First-principles data

Crystal; System; Theory; Remark; Ground-state charge state in the p-type limit (EF at the Ge VBM) [e]; Most stable charge state for a Fermi level at the Ge conduction-band edge [e]
interstitial H near the interface of GeO2 on Ge(001); 3.7 Å into the amorphous GeO2 from interface 1, bonded to 1 O at charge +1, bonded to 1 O at charge -1; HSE; "one site in one model; shallow levels aren't counted; the H stays a proton, with its electrons on the stack's own atoms"; 1; 0.00